Simulation summary

Sr2BiTaO6 (No. 38); r2SCAN+rVV10; CBM effective mass 0.87 m_0
W3MoO12 (No. 75), -2% isotropic strain within the (001) plane; GGA-PBE (remark: doubtful); CBM effective mass 0.26 m_0
half-Heusler ScNiSb (No. 216); r²SCAN; CBM effective mass 0.80 m_0
cubic NaTaO3 (No. 221); r2SCAN+D3(BJ)-ATM+SOC; CBM effective mass 0.42 m_0